DFT results

Q: What does r2SCAN+rVV10 give for the etch step (*Ge)GeCl3 → *GeCl + GeCl2(g) (GeCl2 leaving; once the site has reacted with 2 HCl) on mono-Cl-terminated Ge(100)-(2×1) (one Cl bonded to each dimer atom) (1.28 nm² slab cell) (remark: includes the strain of a crowded layer)?
A: The length of the new Ge-Cl bond in the product is 2.20 Å.

Task: estimate the r2SCAN result for the Sc vacancy in scandium monosilicide (space group Cmcm) (remark: not checked against measurements).
Answer: migration volume (along b) 9.8 Å³, Vineyard attempt frequency (along b) 18 THz and magnitude of the saddle's imaginary frequency (along b) 5.1 THz

Q: What does RPBE//rev-vdW-DF2 give for the reaction Ta(N(CH3)2)4(NH2)* → Ta(N(CH3)2)4(NH)* + H* on N-terminated ε-TaN(10-11)?
A: The activation barrier from the adsorbed reactant is 0.65 eV.

Q: What does r2SCAN give for cobalt impurity at the CSL Σ5 (210)[001] symmetric tilt boundary in fcc iridium (one solute per 0.83 nm² of boundary area) (remark: this method missed its lab check)?
A: The segregation energy from a substitutional site in bulk Ir (negative if bound) (most stable site) is -0.21 eV.

Q: What does r2SCAN-D4//ωB97X-D3(BJ) give for the gas-phase ion-pair formation e⁻ + AlH2(NEt2) → AlH(NEt2)⁺ + H⁻ + e⁻ (remark: not checked against measurements)?
A: The thermochemical threshold energy at 0 K is 8.94 eV.

Q: What does a collision-limit estimate on CCSD(T)//PBE0-D3(BJ) with Lindemann falloff give for the gas-phase reaction WOI → WI + O (remark: not checked against measurements)?
A: The log10 of an upper bound on the rate constant in s⁻¹ (300 °C, in 100 Pa of N2) is -55.5.

Task: estimate the ωB97M(2)//PBE0-D3(BJ) result for the gas-phase reaction RuCp2 + NH3 → RuCp(NH2) + CpH (remark: not checked against measurements; the saddle lies below the separated products; the barrier from the reactants' complex may be much higher).
Answer: activation enthalpy at 298 K (one step, from separated reactants) 241.5 kJ/mol

Q: What does r2SCAN+rVV10 give for monoclinic (P21/c) ZrO$_{2}$ with Y on 6.25% and Gd on 6.25% of cation sites and compensating vacancies on 3.12% of O sites (σ = 0, single SQS configuration, Zr$_{28}$Y$_{2}$Gd$_{2}$O$_{62}$)?
A: The mean static permittivity (at fixed strain) is 19.4, the lowest principal static permittivity (at fixed strain) is 16.7, the middle principal static permittivity (at fixed strain) is 20.0 and the highest principal static permittivity (at fixed strain) is 21.6.

Task: estimate the r2SCAN on r2SCAN+rVV10 geometries result for an O atom (bonded to S; one of 2 alike) of gaseous methanesulfonic acid (MeSO3H) (molecule in vacuo).
Answer: Bader charge of O (ground state) -1.31 e, Bader charge of O (with the core hole, counting its charge) -0.71 e and range of the initial-state O 1s shifts over the like atoms (highest less lowest) 0.09 eV

Q: What does r2SCAN+rVV10 give for single Cs atom on freestanding 1H-phase MoSe$_{2}$ monolayer with two Se vacancies on opposite faces at nearest sites (transition-state structure for through-plane migration across the sheet)?
A: The distance from the sheet's mid-plane is 0.70 Å, the Bader charge of Cs is 0.67 e, the Hirshfeld moment of Cs is 0.16 μB, the net spin moment is 3 μB, the shortest Cs-Mo distance is 2.83 Å and the shortest Cs-Se distance is 3.40 Å.

Task: estimate the PBEsol ΔSCF on HSE06 geometries result for an O atom (bonded to 3 Al at 1.78 to 1.97 Å; 2.4 Å from the defect's centre; 1.6 Å into the amorphous Al2O3 from the interface) at an O vacancy (charge 0; 0.3 Å into the amorphous Al2O3 from the interface) in a stack of amorphous Al$_{2}$O$_{3}$ capped with amorphous ZrO$_{2}$ (remark: atoms' shifts narrowly missed their lab check; one small model of the interface; includes this model's interface dipole).
Answer: core-level O 1s binding-energy shift (relative to the mean line inside the amorphous ZrO2 without the defect) 1.04 eV, initial-state part of the O 1s shift (relative to the mean line inside the amorphous ZrO2 without the defect) 0.33 eV and final-state (screening) part of the O 1s shift (relative to the mean line inside the amorphous ZrO2 without the defect) 0.71 eV

Q: What does HSE06 on r2SCAN geometries give for W-doped In$_{2}$O$_{3}$ (Ia-3, 6.25% of In sites substituted, 1.9×10²¹ cm⁻³) (r2SCAN cell dimensions of the dopant-free crystal, periodic neutral dopants on 6-coordinate sites with O ligands, local point group 2, spin-orbit effects excluded) (remark: not checked against measurements; another form is close in energy, and other methods may prefer it)?
A: The mean energy of the second-lowest majority-spin W d level in the conduction band (above the valence band edge) is 5.38 eV, the bottom of the second-lowest majority-spin W d level in the conduction band (above the valence band edge) is 5.36 eV, the top of the second-lowest majority-spin W d level in the conduction band (above the valence band edge) is 5.40 eV, the filling of the second-lowest majority-spin W d level in the conduction band is 0.0 % and the share on W of the second-lowest majority-spin W d level in the conduction band is 66 %.

Task: estimate the ωB97X-D3(BJ) result for gaseous ReBr3⁺ (quartet, cation of: rhenium tribromide).
Answer: harmonic wavenumber (mode 1 of 6 in ascending order) 47 cm-1, harmonic wavenumber (mode 2 of 6 in ascending order) 75 cm-1, harmonic wavenumber (mode 3 of 6 in ascending order) 76 cm-1, harmonic wavenumber (mode 4 of 6 in ascending order) 292 cm-1, harmonic wavenumber (mode 5 of 6 in ascending order) 356 cm-1 and harmonic wavenumber (mode 6 of 6 in ascending order) 356 cm-1

Task: estimate the r2SCAN result for an O atom (bonded to 1 In, 1 Ga and 1 Zn; 2.59 Å from the defect) at interstitial H (charge -1; as H on metal; nearest metals Ga at 1.8 Å, In at 2.0 Å, Ga at 2.8 Å, Ga at 3.0 Å and Ga at 3.2 Å) in amorphous In-Ga-Zn oxide (In:Ga:Zn = 2:3:1) (remark: such values missed their lab check; a learned potential made the glass; usually not the lowest form at this charge).
Answer: quadrupole coupling C_Q of ¹⁷O 4.80 MHz and field-gradient asymmetry η 0.60

Task: estimate the HISS result for V_O near the a-Al$_{2}$O$_{3}$/β-Ga$_{2}$O$_{3}$(-201) interface (6.0 Å into the β-Ga2O3 from interface 2, at a site bonded to 4 Ga) (remark: one site in one model; the same calculation in HSE06 missed its lab check).
Answer: transition level above valence band of β-Ga2O3 (+2/0) 4.18 eV

Q: What does r2SCAN+rVV10//rev-vdW-DF2 give for SiCl2I adsorbed on Si-terminated HfSi(210) (axes b < c < a) (remark: the same calculation in rev-vdW-DF2 missed its lab check)?
A: The formation energy (against HCl(g), SiH4(g), HI(g) and H2(g)) is -4.47 eV.

Q: What does r2SCAN+rVV10 give for the band of the symmetric C-H stretch of CH3 bonded to Si (3 modes per cell) at the reacting site after the step O-H* + SiMe3(NMe2) → O-SiMe3* + HNMe2 on hydroxylated (-111)-oriented monoclinic HfO$_{2}$ surface with 2.3 × 10¹⁴ terminal and 2.3 × 10¹⁴ bridging OH per cm² (1.3 nm² per periodic cell) (remark: not checked against measurements; the product may have lower forms)?
A: The infrared intensity (per cell, field normal to the surface) is 1.4 km/mol.

Task: estimate the CCSD(T)//ωB97X-D3(BJ) result for the gas-phase ion-pair formation e⁻ + CHFClI → CHFCl⁺ + I⁻ + e⁻ (remark: not checked against measurements).
Answer: thermochemical threshold energy at 0 K 7.51 eV

Q: What does ωB97M-V/SMD//B3LYP-D4 with no outer waters give for the aqueous equilibrium [In(C2H8N2)(H2O)4]³⁺ + C2H8N2 ⇌ [In(C2H8N2)2(H2O)2]³⁺ + 2 H2O (ligand, in any protonation state: ethylenediamine) (remark: this method missed its lab check; the method's mean absolute error on like measurements is 8.1 log units)?
A: The log10 of the binding constant at 25 °C is 15.1 and the standard Gibbs energy of reaction at 25 °C is -86.2 kJ/mol.

Task: estimate the LDA result for polar orthorhombic Hf$_{0.5}$Zr$_{0.5}$O$_{2}$ whose cation sites are 6.25% Al and 6.25% Gd, with 3.12% of the O sites vacant to compensate (σ = 0, single SQS configuration, Hf$_{14}$Zr$_{14}$Al$_{2}$Gd$_{2}$O$_{62}$) (remark: linear only in small fields).
Answer: mean static permittivity (at fixed strain) 31.4, static permittivity along the long axis a (at fixed strain) 21.5, static permittivity along b (at fixed strain) 28.4 and static permittivity along the polar axis c (at fixed strain) 44.2

Task: estimate the TASK result for the O interstitial at the a-SiO$_{2}$/a-InGaZnO$_{4}$ interface, structural model 2 (in amorphous InGaZnO$_{4}$, 1.1 Å from interface 2, coordinated by 2 In and 1 Zn in charge state +2 and by 2 In and 1 Zn in charge state -2) (remark: one site in one model; the defect moves or rebonds away from this site; not converged with the cell's size; the same calculation in HSE06 missed its lab check).
Answer: effective correlation energy U (charge 0) 1.14 eV and effective correlation energy U (charge -1) -1.00 eV

Task: estimate the r2SCAN+rVV10 result for the (-201) surface of θ (C2/m) Al2O3 (with water at a chemical potential of -1.5 eV from a free molecule's energy at 0 K, lowest termination found) (remark: not checked against measurements).
Answer: surface energy 1.63 J/m² and water coverage 0 H2O per nm²

Task: estimate the transition-state theory on PBEsol with r2SCAN+rVV10's prefactor result for a single Cu adatom on Ta(110) with Pb in a quarter of its top layer (remark: not checked against measurements; the added element's arrangement is assumed; the prefactor is assumed, and may be tenfold off).
Answer: rate per path of exchange with a surface atom (25 °C) 0.014 s⁻¹, rate per path of exchange with a surface atom (100 °C) 11 s⁻¹, rate per path of exchange with a surface atom (250 °C) 20000 s⁻¹ and rate per path of exchange with a surface atom (400 °C) 1.3e+06 s⁻¹

Task: estimate the rev-vdW-DF2 result for solid Ga(C9H22N3Si)(Me)2 (C9H22N3Si has SMILES [CH2-][Si](C)(C)C1N(C)CN(C)CN1C) (molecular crystal, space group P21/c, 4 formula units per primitive cell) (remark: this method missed its lab check on differences between like compounds; this functional's sublimation energies depend on the pseudopotentials).
Answer: static sublimation energy (no vibrations) 111.4 kJ/mol, sublimation enthalpy at 298 K (estimated as the static energy minus 2RT) 106.5 kJ/mol, energy to separate the crystal into unrelaxed molecules 113.3 kJ/mol and energy change of a free molecule on relaxing from its shape in the crystal -1.8 kJ/mol